formula  symmetry  system  functional  remark  enthalpy of formation [eV/atom]
BaCaAu2Si2  Pmm2  -  RPBE  -  -0.59
VCsBr3  P6_3/mmc  -  GGA-PBE  doubtful: it includes the strain energy of another functional's geometry  -1.34
AuPdTi2  Pmm2  -  MACE-MPA-0 (machine-learned potential)  -  -0.45
HfWO4  P4/mmm  -  r²SCAN  doubtful: it includes the strain energy of another functional's geometry  -2.67
GeZrO4  P4/nbm  -  MACE-MPA-0 (machine-learned potential)  -  -2.64
Be2MnCo  Fm-3m  -  MACE-MPA-0 (machine-learned potential)  -  -0.26
InAuClBr  Amm2  -  rev-vdW-DF2  -  -0.53
Pt3Fe3TaSc  P-4m2  -  rSCAN  doubtful: it includes the strain energy of another functional's geometry  -0.54
In5PAsSb3  R3m  -  PBE+D3(BJ)  -  -0.06
ScNa2Te2F  Cmmm  -  r²SCAN  doubtful: it includes the strain energy of another functional's geometry  -1.74
TiHf2Se6  Immm  -  SevenNet-0 (machine-learned potential)  doubtful: it relaxed to a cell whose proportions differ from the given one's by over 8%  -1.06
PbIn2HgMg2  Pm  -  GGA-PBEsol  -  -0.09
RbSi3VO9  P-6c2  -  PBE+U  -  -2.91
TiWGe2  Pmm2  -  r²SCAN+rVV10  doubtful: it includes the strain energy of another functional's geometry  -0.14
Hf2MgO5  Cmcm  -  SCAN  doubtful: it includes the strain energy of another functional's geometry  -3.68
Zr2SrCaO6  Amm2  -  GGA-PBE  -  -3.24
SnZrHfS6  P3m1  -  rev-vdW-DF2  -  -1.05
SbAlPAs  Pmm2  -  PW91  -  -0.06
cubic PbHfO3  Pm-3m  started as Pm-3m  r²SCAN  -  -2.72
AlGa3N2P2  Cmm2  -  GGA-PBEsol  -  -0.40
In2CdSiO6  P-6m2  -  optB88-vdW  doubtful: it includes the strain energy of another functional's geometry  -1.70
Zn2CdMgSe4  Cm  -  MACE-MPA-0 (machine-learned potential)  -  -0.82
Ga6AsSb5  Cm  -  GGA-PBE  doubtful: it includes the strain energy of another functional's geometry  -0.18
ordered CdSe0.5Te0.5  P3m1  -  GGA-PBE  -  -0.52